{"formula": "O vacancy near the Al2O3/As-terminated GaAs(001) interface", "case": "1.8 Å into the amorphous Al2O3 from interface 1, the upper As-terminated (001) face of GaAs against Al2O3, at a site bonded to 3 Al", "xc": "TASK", "remark": "one site in one model; shallow levels aren't counted", "stable charge state at the VBM of GaAs [e]": 0.00, "stable charge state for the Fermi level at the GaAs conduction band minimum [e]": -2}
{"formula": "TiAlN2", "sg": "I41/amd", "case": "Sb_Ti center, an ordered alloy", "xc": "r2SCAN", "partial charge on antimony from Bader analysis [e]": 2.63, "Sb site moment, m(Sb) [Bohr magnetons]": 0.01, "relaxation volume ΔV_rel [Å3]": 6.6, "d_min(Sb-N) [Å]": 2.05}
{"formula": "interstitial Cl in amorphous In-Ga-Zn oxide (In:Ga:Zn = 1:3:2)", "xc": "HSE06", "remark": "a learned potential made the glass; not checked against measurements; a lower hop is often missed; one hop doesn't show how mobile it is", "standard deviation over sites of the lowest single-hop barrier for Cl migration, charge -1 [eV]": 0.70}
{"formula": "β-Si3N4(0001), bare and reconstructed", "case": "one impact of a neutral 5 eV Cl atom, incident along the normal, on a line that passes 1.78 Å from N 0.8 Å below the top and 0.46 Å from Si 1.9 Å below the top, slab at 0 K", "xc": "r2SCAN", "remark": "not checked against measurements; one trajectory, not a mean", "residual energy change of the relaxed slab with the Cl and everything it emitted, at rest, versus the pristine slab and the isolated projectile [eV]": -3.30}
{"formula": "SiH3 adsorbed on Si-terminated CoSi2(111) precovered with 2.7 (Cp) per nm²", "case": "1.49 nm² cell", "xc": "rev-vdW-DF2", "remark": "the search may have missed a lower arrangement of the layer", "minimum bond length from adsorbed-species silicon to surface cobalt [Å]": 2.32, "shortest silicon-silicon bond from adsorbate to surface [Å]": 2.83, "longest Si-H bond length in the adsorbate [Å]": 1.51}
{"formula": "bare TiN(100)", "case": "surface Ti atom (bonded to 5 N, and to Al of the adsorbate; 0.1 Å below the adsorbate-free surface's top heavy atom) beside the adsorbed product of the step AlMe2Cl → AlMeCl* + Me*, coverage 0.86 per nm²", "xc": "RPBE ΔSCF on r²SCAN+rVV10 geometries", "remark": "its lab check passed, but had no case like this; the program warned about the relaxation's electronic state; its calibration, in a metal, may not carry over; the product may have lower forms", "EB(Ti 2p3/2) (EF = 0, calibrated to one experimental line) [eV]": 454.61}
{"formula": "the aqueous reaction H2O2 + Ge(OH)2(GeH3)(OGeH3) → Ge(OH)2(OOH)(GeH3) + GeH3(OH)", "case": "undissociated molecules at 1 mol/L in pure water, no explicit solvent", "xc": "ωB97M-V/SMD//B3LYP-D4", "remark": "checked against only a few measurements", "change in Gibbs energy on reaction at 25 °C [kJ mol⁻¹]": 8.7, "ΔrE (electronic) [kJ mol⁻¹]": 12.7}
{"formula": "V_N near the interfaces of SiO2 on polar-terminated Al0.25Ga0.75N", "case": "3.9 Å into the Al0.25Ga0.75N from interface 1, the metal face, (0001), of Al0.25Ga0.75N against SiO2, total charge +2, reaction: H in the N vacancy → the vacancy + H on a nearby anion", "xc": "HISS + transition-state theory with a kT/h prefactor", "remark": "one path at one site in one model; the products have a lower arrangement; not checked against measurements", "log10 k_−1 (k_−1 in s⁻¹, reverse step, ZPE-corrected) at 125 °C": 0.8, "log10 k_−1 (k_−1 in s⁻¹, reverse step, ZPE-corrected) at 400 °C": 6.0}
{"formula": "hydrogen-transfer step NH3* + Me-amd* → NH2* + HMe-amd* over Co(0001)", "case": "HMe-amd: N,N'-dimethylacetamidine, Me-amd: N,N'-dimethylacetamidinate", "xc": "harmonic transition-state theory on r²SCAN+rVV10//rev-vdW-DF2", "remark": "the same calculation in rev-vdW-DF2 missed its lab check on barriers", "log10 of the forward rate constant in s⁻¹ at 200 °C, per site at unit coverages": 1.5, "log10 of the forward rate constant in s⁻¹ at 300 °C, per site at unit coverages": 3.2, "log10 of the forward rate constant in s⁻¹ at 400 °C, per site at unit coverages": 4.3, "log10 kb (s⁻¹ per site, unit coverages) at 300 °C": 7.4}
{"formula": "bare Ge(001)-2×1 surface", "case": "reaction H2O(g) → OH* + H* (dissociative adsorption; OH goes to the Sn atom and H to the Ge atom) at neighbouring atoms of two dimers in one row (bare Ge and bare Sn), 2.56 nm² cell", "xc": "transition-state theory on rev-vdW-DF2//r²SCAN+rVV10", "remark": "r2SCAN+rVV10 missed its lab check on barriers", "log10 of the reaction rate per free site in s⁻¹ from the gas at 1 Torr and 300 °C": -0.7, "log10 of the reaction rate per free site in s⁻¹ from the gas at 1 Torr and 400 °C": -0.2, "log10 of the reaction rate per free site in s⁻¹ from the gas at 1 Torr and 500 °C": 0.1, "log10 k (s⁻¹) for barrier crossing from the adsorbed state, 300 °C": 5.3, "log10 k (s⁻¹) for barrier crossing from the adsorbed state, 400 °C": 6.3, "log10 k (s⁻¹) for barrier crossing from the adsorbed state, 500 °C": 7.0}
{"formula": "cleavage of the Si–N bond in the silicon nitride model cluster Si(OH)3-NHSi(OH)3 by aqueous HF2⁻ in the presence of NH4⁺", "case": "3 further explicit waters, etchant at 1 mol/L, its parts already together, associative path", "xc": "ωB97M-V/SMD//B3LYP-D4", "remark": "this method missed its lab check; the change with temperature is unreliable; ωB97M-V's Si-N barriers are far below those from measured etch rates", "effective activation Gibbs energy at 80 °C (maximum rise above the lowest preceding minimum, reactants included) [kJ mol⁻¹]": 61.6, "log10 of the per-bond transition state theory rate in s⁻¹ at 80 °C with 1 M preformed etchant complex": 3.8}
{"formula": "reaction NiCp(NO)* → Ni(NO)* + (Cp)* on Ni/Si-terminated NiSi(111) precovered with 2.6 Si per nm²", "case": "1.16 nm² cell", "xc": "harmonic transition-state theory on RPBE//rev-vdW-DF2", "remark": "an adsorbed state may be short-lived; the path may rise further; only an estimate, as no saddle converged; may be too fast, as any rise to the separated fragments isn't counted", "log₁₀ of the forward rate constant kf (s⁻¹) at 200 °C": 3.1, "log₁₀ of the forward rate constant kf (s⁻¹) at 300 °C": 4.9, "log₁₀ of the forward rate constant kf (s⁻¹) at 400 °C": 6.2}
{"formula": "reaction Mo(C6H6)(CO)(g) + e⁻ → Mo(C6H6)⁻(g) + CO(g)", "xc": "CCSD(T)//ωB97X-D3(BJ)", "remark": "not checked against measurements; some of this molecule's thresholds have a large triples correction", "Eth (thermochemical, 0 K) [eV]": 1.38}
{"formula": "F⁻ attack on a Ge(OGeH3)2(OH)-OGeH3 cluster representing GeO2 with Ge–O bond rupture in aqueous medium", "case": "3 further explicit waters, etchant at 1 mol/L, associative path", "xc": "ωB97M-V/SMD//B3LYP-D4", "remark": "this method missed its lab check", "relative Gibbs energy of the post-reaction complex (25 °C, separated reactants as zero) [kJ mol⁻¹]": 20.1}
{"formula": "extra Fe atom in organosilicate glass (SiCOH) with one methyl group to each Si", "case": "charge +2, Fermi level at mid-gap, mean over cells' lowest sites", "xc": "r2SCAN", "remark": "not checked against measurements; the glass is a bond-switching model", "solution energy relative to bulk Fe [eV]": 4.44, "solution energy (atomic Fe reference) [eV]": -0.18}
{"formula": "Si2N2O", "sg": "Cmc21", "case": "C_N–P_Si, in its lowest form at each charge", "xc": "r2SCAN", "remark": "the pair may not be bound; not checked against measurements", "relaxation volume in charge state -2 with the Fermi level at the valence band maximum [Å3]": 16.5, "Ω_rel for q = -2 with EF at the conduction-band minimum [Å3]": -4.8, "∂E^f/∂ε_biax, (001) plane, tensile ε > 0, q = -2, EF = VBM [meV/%]": -275, "∂E_form/∂ε for [100] uniaxial loading with free lateral relaxation, tensile strain positive, charge -2, Fermi energy at the VBM [meV/%]": -76}
{"formula": "zinc blende CdTe", "case": "Cl_Te–In_Cd, charge 0, C3v symmetry, atom: the defect's Cl, with 3 Cd and 1 In as neighbours", "xc": "r2SCAN", "ωE (stiffest axis, all other atoms clamped) [1/cm]": 135, "middle principal Einstein frequency of the atom with the rest of the lattice held fixed [1/cm]": 134, "single-atom vibrational frequency in the softest direction with all other atoms frozen [1/cm]": 119}
{"formula": "amorphous oxide of Ga and Zn in the atomic ratio 2:1", "case": "O atom (bonded to 3 Ga; 2.85 Å from the defect) at an O vacancy (charge 0; the missing O was bonded to 2 Ga and 1 Zn; nearest metals Ga at 1.4 Å, Ga at 1.7 Å, Zn at 2.3 Å, Ga at 3.1 Å and Ga at 3.1 Å)", "xc": "r2SCAN", "remark": "such values missed their lab check; a learned potential made the glass", "¹⁷O C_Q [MHz]": 6.11, "EFG asymmetry parameter η": 0.30}
{"formula": "amorphous In-Ga-Zn oxide (In:Ga:Zn = 3:2:1)", "case": "O atom (bonded to 4 In; 3.11 Å from the defect) at interstitial H (charge +1; as a hydroxyl; nearest metals In at 2.6 Å, In at 2.7 Å, In at 2.7 Å, Ga at 2.8 Å and In at 3.0 Å)", "xc": "HSE06 on r²SCAN geometries", "remark": "such values missed their lab check; a learned potential made the glass", "¹⁷O C_Q [MHz]": -2.44}
{"formula": "amorphous oxide of Ga and Zn in the atomic ratio 1:2", "case": "O atom (bonded to 4 Zn; 2.75 Å from the defect) at an O vacancy holding two H (charge +2; as one H on metal and a hydroxyl; the missing O was bonded to 1 Ga and 3 Zn; nearest metals Ga at 1.7 Å, Zn at 2.3 Å, Zn at 2.8 Å, Zn at 3.0 Å and Zn at 3.4 Å)", "xc": "r2SCAN", "remark": "such values missed their lab check; a learned potential made the glass", "¹⁷O C_Q [MHz]": -1.81, "EFG asymmetry parameter η": 0.38}
{"formula": "free pair of neutral manganese and technetium atoms", "case": "lowest electronic state found, head-on collision, by centre-of-mass energy", "xc": "scalar-relativistic CCSD(T)", "remark": "not checked against measurements; less sure, as one determinant describes the pair poorly", "minimum internuclear distance at a collision energy of 1 eV [Å]": 1.898, "minimum internuclear distance at a collision energy of 3 eV [Å]": 1.559, "minimum internuclear distance at a collision energy of 10 eV [Å]": 1.394}
{"formula": "AlN, layered hexagonal, buckling suppressed by constraint, cation-site dopants Be (16.7%) and Ti (16.7%)", "case": "stress-free, one quasi-random Al32Be8Ti8N48 cell", "xc": "r2SCAN", "remark": "not checked against measurements", "a [Å]": 3.263, "c-axis length [Å]": 4.216}
{"formula": "hydroxylated (-111) face of monoclinic-phase ZrO2 bearing 4.5 bridging OH groups per square nanometer", "case": "surface Zr atom (bonded to 6 O, and to N of the adsorbate; 1.5 Å below the adsorbate-free surface's top heavy atom; one of 2 alike) beside intact adsorbed HfCp(NMe2)3, coverage 0.75 per nm²", "xc": "PBEsol ΔSCF on r²SCAN+rVV10 geometries", "remark": "its lab check passed, but had no case like this; partly dissociated, with a bond stretched by over 18%; at best metastable, as a reacted form is lower; a bond of the surface opens; less sure, as electrons probably drifted into a level that the hole pulls down; less sure for a transition metal in a compound", "XPS chemical shift of Zr 3d5/2 from the substrate component [eV]": -0.04}
{"formula": "wurtzite ZnO:Sn with 2.08% cation-site substitution and 2.08% of cation sites vacant for charge compensation", "case": "stress-free, one quasi-random Zn46SnO48 cell, single domain", "xc": "HSE06", "remark": "not checked against measurements", "elastic stiffness coefficient c11 (Voigt notation) [GPa]": 200, "elastic stiffness coefficient c12 (Voigt notation) [GPa]": 115, "elastic stiffness coefficient c13 (Voigt notation) [GPa]": 96, "elastic stiffness coefficient c33 (Voigt notation) [GPa]": 192, "elastic stiffness coefficient c44 (Voigt notation) [GPa]": 42}